First-principles data

In the lab, AsGa (F-43m) shows a defect level above the valence band of 0.5 eV (for Cr, hole trap, donor-like, Cr3+/Cr4+ level of isolated Cr on Ga site, approximate, photocapacitance and DLTS). According to DD-r²SCAN, a Cr_{Ga} center in AsGa (N↑ − N↓ equivalent to 2 μB at q = +1 and 3 μB at q = 0) (remark: may be a broken-symmetry spin state) has a (0/+) defect level above the top of the valence band of 0.16 eV and a (0/+) defect level below the bottom of the conduction band of 1.19 eV.
At the G0W0@r²SCAN + r²SCAN relaxation energies level, Ti on Al's site in InAl7N8 (space group Cm) (an ordered alloy, on the 4b site with 4 N neighbours at a mean 1.90 Å) (remark: less sure for a partly filled d or f shell; the host's gap may be too narrow; not converged with the cell's size; not checked against measurements) shows a (0/+) defect level above the top of the valence band of 3.70 eV.
According to DD-r²SCAN, a B_{i} center in monoclinic HfO2 (N↑ − N↓ equivalent to 1 μB at q = -2 and 0 μB at q = -3, higher-lying local minimum at q = -2) (remark: one charge is never the lowest (negative U)) has a (3−/2−) defect level above the top of the valence band of 5.03 eV and a (3−/2−) defect level below the bottom of the conduction band of 1.55 eV.
At the DD-RSH-CAM level, a F_{As} center in CuAu-ordered AlAs2Ga (ordered alloy) shows a (0/2+) defect level above the top of the valence band of 0.70 eV, a (0/2+) defect level below the bottom of the conduction band of 1.33 eV, a (2−/0) defect level above the top of the valence band of 1.60 eV and a (2−/0) defect level below the bottom of the conduction band of 0.44 eV.
At the HISS level, the V_{O}–N_{O} center in GaInO4Zn (space group No. 10) (cation-ordered structure, O site coordinated by 2 Ga + 2 Zn (mean distance 1.99 Å) and O site coordinated by 2 Ga + 2 Zn (mean distance 1.99 Å), total magnetic moment 1 μB for q = +2 and 0 μB for q = +1, metastable configuration at q = +2) (remark: the pair isn't bound at some charges; this method missed its lab check) shows a (+/2+) defect level above the top of the valence band of 1.16 eV and a (+/2+) defect level below the bottom of the conduction band of 2.88 eV.
According to DD-RSH-CAM, As on Al's site in YAG (Y3Al5O12) (space group Ia-3d) (on the 16a site with 6 O neighbours at a mean 1.92 Å) (remark: the host's gap may be too wide) has a (0/2+) defect level above the top of the valence band of 5.07 eV and a (0/2+) defect level below the bottom of the conduction band of 3.02 eV.
According to HSE06 on r²SCAN geometries, an extra Cu atom in amorphous Zr2Al2O7 (mean over cells' lowest sites) (remark: not checked against measurements; a learned potential made the glass; charge or spin leaves the guest in some cells) has a (−/+) defect level above the top of the valence band of 4.17 eV.
At the r2SCAN level, a H_{i} center in GaN (N↑ − N↓ equivalent to 1 μB at q = 0 and 0 μB at q = -1) (remark: one charge is never the lowest (negative U); this method missed its lab check) shows a (−/0) defect level above the top of the valence band of 1.48 eV and a (−/0) defect level below the bottom of the conduction band of 0.88 eV.
At the HSE06 level, a N_{O} center in monoclinic O2Zr (space group No. 14) (Wyckoff position 4e, coordinated by 3 Zr and 1 O at an average distance of 2.21 Å) (remark: a charge may not be stable; the host's gap may be too narrow; not checked against measurements) shows a (3+/4+) defect level above the top of the valence band of 1.47 eV, a (3+/4+) defect level below the bottom of the conduction band of 3.80 eV, a (2+/3+) defect level above the top of the valence band of 1.62 eV, a (2+/3+) defect level below the bottom of the conduction band of 3.65 eV, a (+/2+) defect level above the top of the valence band of 1.81 eV and a (+/2+) defect level below the bottom of the conduction band of 3.46 eV.
According to HSE06 + a hydrogenic model with r²SCAN's band mass, a Sb_{Zn} center in OZn (remark: the host's gap may be too narrow) has a (0/+) defect level above the top of the valence band of 2.51 eV and a (0/+) defect level below the bottom of the conduction band of 0.03 eV.
At the r²SCAN with HSE06 band edges level, interstitial B in zinc-blende CdS (space group F-43m) (remark: a lower state may be missing; an unsure finite-size correction) shows a (+/3+) defect level above the top of the valence band of 1.46 eV and a (+/3+) defect level below the bottom of the conduction band of 0.65 eV.
According to r²SCAN with HSE06 band edges, a Cr_{Ti} center in tetragonal BaO3Ti (remark: the perfect host is probably unstable at 0 K; less sure for a partly filled d or f shell; a charge may not be stable; the host's gap is unsure; this method missed its lab check) has a (0/+) defect level above the top of the valence band of 1.49 eV, a (0/+) defect level below the bottom of the conduction band of 1.82 eV, a (−/0) defect level above the top of the valence band of 1.57 eV and a (−/0) defect level below the bottom of the conduction band of 1.74 eV.